| Compound | Case | Functional | d_min(N_ads-Cu_surf) [Å] |
|---|---|---|---|
| pyridine/Cu(110), clean surface | coverage 0.93 per nm², intact | vdW-DF2 | 2.08 |